Simulation summary

1. m-O2Zr, complex formed by a substitutional niobium impurity at the zirconium site and fluorine at an interstitial site (Nb_Zr–F_i), charge +1, spin 1/2, about C1 symmetry, nucleus: Zr with 7 O at 2.07 to 2.26 Å, 2.2 Å from the atom with the most spin: HSE (remark: a lower, rearranged state exists; the isotropic part lacks core polarization) b(⁹¹Zr) (axial hf coupling, A∥ = a + 2b) 0.57 MHz